LaSnBi2 in P4/mmm, neutral Bi-on-Sn antisite (Bi_Sn), 32-atom cell, chemical potentials of the pure elements by r2SCAN+SOC → formation enthalpy -0.12 eV
sodium tin bromide, S at the Br position (S_Br) (next to 3 Na and 3 Sn) in a sheet, site fraction 1/12 by PBEsol → substitution energy E_sub 1.67 eV
Pb7S2Se2Te3 in P-1, (110) surface, 8.5 Å film by PBEsol → IP 4.74 eV
La3Ag3In in P-1 by SevenNet-0 (machine-learned potential) → bulk modulus B 50 GPa
C54 RuAl2, Be at the Al position (Be_Al), site fraction 1/32 by HSE06 → substitution energy E_sub 1.17 eV
KZnSb in P63/mmc, (11-20) surface, 9.0 Å film by GAM → electron affinity χ 2.78 eV
MgScHfFe (110) in P4mm, 10.8 Å thick film by HSE06 → computed band-gap energy 0.00 eV
AgCu2PS4 in Pmn21, Ni substituting for Ag, 1 in 4 by MACE-MPA-0 (machine-learned potential) → substitution energy E_sub 0.31 eV
SiGe in R3 by TASK → computed largest spacing between adjacent energy levels near the Fermi level 0.980 eV, computed occupied-unoccupied gap 0.980 eV [expt.: Si0.5Ge0.5 (alloy, amorphous): optical gap 1.45 eV (film, hydrogenated a-Si,Ge:H, about 50 at.% Ge, glow discharge, Tauc plot)]
TiW3O8 in P2 by PBEsol → volume 10.8 Å3/atom
Yb2SnGe2 in P4/mbm, Zn at the Ge position (Zn_Ge), site fraction 1/12 by r²SCAN (remark: doubtful: two programs disagree under PBEsol) → a 7.325 Å, c 4.295 Å
BaAg2SiSe2Te2 (100) in C2, 14.7 Å thick film by PBEsol → γ_surf 0.23 J m⁻²
Sn2Ge3SeTe4 in Imm2 by optPBE-vdW (remark: doubtful: it includes the strain energy of another functional's geometry) → ΔE_f -0.15 eV/atom
NaRuBi2O6 in P2_1/c by PBEsol (remark: not the ground state; without LO-TO splitting) → highest-frequency Γ mode without LO–TO splitting 615 cm-1
silicon diselenide in P2_1/c by r2SCAN+rVV10 → a 6.295 Å, b 17.03 Å, c 6.168 Å, ∠(a, c) of the conventional cell 100.2 °
cobalt monogermanide (100) in Pnma, 5.4 Å thick film by HSE06 (remark: doubtful: the cells may be in different spin or electronic states, so their differences needn't come from the stated change) → magnetic moment 0.80 Bohr magnetons per atom
Ta4Al2CN in P-3m1, neutral N vacancy, 32-atom cell by r2SCAN+D3(BJ) → mean density of states in a window of roughly ±0.4 eV centred on E_F 0.351 states/eV per atom
NbNi2Al (110) in P4/mmm, 9.8 Å thick film by optB88-vdW → workfunction 4.23 eV
Mg3ZnO4 (100) in Imm2, 7.0 Å thick film by r²SCAN → computed band-gap energy 2.84 eV
FeRhPdZn (110) in F-43m, 8.4 Å thick film by HSE06 (remark: doubtful: it includes the strain energy of another functional's geometry) → γ_surf 1.62 J m⁻²
Ti2PdZn in F-43m by PBEsol+DMFT → largest persistent d-electron local moment in the paramagnet 1.227 Bohr magnetons, maximum equal-time d-shell moment 2.004 Bohr magnetons
Y3Sc2InN6 in Cmmm by vdW-DF-cx → reciprocal of the direction-averaged inverse hole effective mass 0.332 m_e
V5RuGa2 in P-4m2, neutral Ga-on-vanadium antisite (Ga_V) (site 1 of 2), 32-atom cell, chemical potentials of the pure elements by r2SCAN+D3(BJ)-ATM → formation enthalpy 0.32 eV
NiZnAs in P4/nmm by r²SCAN → mean density of states in a window of roughly ±0.4 eV centred on E_F 0.432 states/eV per atom